DFT results

Within r2SCAN on r2SCAN+rVV10 geometries, a surface Si atom (bonded to 3 N, and to F of the adsorbate; 0.2 Å below the adsorbate-free surface's top heavy atom; Si-N 1.72 to 1.78 Å, Si-adsorbate F 1.56 Å) beside reacted SF6 (split into F2S (on N) and 4 × F (on Si)) on clean β-Si3N4(0001) surface (coverage 0.67 per nm²) (remark: the surface is metastable, as it has a lower form; other products may be lower) is found to have an initial-state Bader charge of Si (no core hole) of 3.12 e and a Bader charge of Si with the core hole (hole charge included) of 3.10 e.
Within r2SCAN on r2SCAN+rVV10 geometries, a surface Si atom (bonded to Si and 2 Ge, and to C of the adsorbate; 0.5 Å below the adsorbate-free surface's top heavy atom) beside reacted Pt(MeCp)Me3 (split into C8H13Pt (on Ge and Si) and CH3 (on Si)) on buckled-dimer Si0.5Ge0.5(100)p(2×2) surface without adsorbates (coverage 0.82 per nm²) (remark: one random arrangement of the alloy; other products may be lower) is found to have an initial-state Bader charge of Si (no core hole) of 0.60 e and a Bader charge of Si with the core hole (hole charge included) of -0.40 e.
S on C's site next to Ti on Si's site in 4H-SiC (P63mc) (4H polytype, charge +2, on the C site with 4 Si at 1.89 Å and the Si site with 4 C at 1.88 to 1.89 Å) was studied in r²SCAN, where its Si Bader charge (one atom, 5.5 Å from the defect center) equals 2.70 e.
Si interstitial migration in hafnium carbide (HfC) (Fm-3m) was studied in r²SCAN, where its net Bader charge of the Si atom in the transition state equals 1.69 e, its transition-state silicon magnetic moment equals 0 μ_B, its relaxation volume at the saddle point equals 19.4 Å³, its shortest Si–C separation in the transition-state geometry equals 1.76 angstrom and its shortest Si–Hf separation in the transition-state geometry equals 2.22 angstrom.
B on N's site next to Si on B's site in h-BN (P63/mmc) (at the measured lattice, charge +1, atom: Si with 3 N at 1.70 to 1.92 Å and 1 B at 1.85 Å, part of the defect) was studied in r²SCAN, where its ground-state partial charge on silicon from Bader analysis equals 2.78 e.
Within r2SCAN on r2SCAN+rVV10 geometries, a Si atom (in Br2Si; bonded to 2 Br, and to Co and Si of the surface) of reacted SiBr4 (split into Br2Si (on Co and Si) and 2 × Br (on Co and Si)) on adsorbate-free (111) surface of CoSi2 with Si/Co/Si as its top three atomic layers (coverage 0.91 per nm²) (remark: other products may be lower) is found to have an initial-state Bader charge of Si (no core hole) of 1.29 e, a Bader charge of Si with the core hole (hole charge included) of 0.23 e and an adsorbate's uptake of Bader electrons in response to core ionisation (overstates the charge transfer) of 1.40.
Within r²SCAN, Si migration by the vacancy mechanism in MoP (P-6m2) (on P's site, paired with a vacancy of P) is found to have a net Bader charge of the Si atom in the transition state of -0.17 e, a transition-state silicon magnetic moment of 0 μ_B, a relaxation volume at the saddle point of -2.1 Å³, a shortest Si–Mo separation in the transition-state geometry of 2.48 angstrom and a shortest Si–P separation in the transition-state geometry of 3.11 angstrom.
Within r2SCAN on r2SCAN+rVV10 geometries, a Si atom (in Cl2HSi; bonded to H and 2 Cl, and to P of the surface) of reacted SiHCl3 (split into Cl2HSi (on P) and Cl (on In)) on bare InP(110) (coverage 0.68 per nm²) (remark: other products may be lower) is found to have an initial-state Bader charge of Si (no core hole) of 2.56 e, a Bader charge of Si with the core hole (hole charge included) of 1.41 e and an adsorbate's uptake of Bader electrons in response to core ionisation (overstates the charge transfer) of 1.11.